{"compound": "trigonal ZrS₂ (zirconium disulfide)", "space_group": "P-3m1", "system": "1T polytype, uniaxial tension along [0001], all other stress components relaxed", "method": "r²SCAN+rVV10", "transverse strain (perpendicular to the load and to [2-1-10], at 12.5% tensile strain) [%]": -0.1, "transverse strain (perpendicular to the load and to [2-1-10], at 15% tensile strain) [%]": -0.1}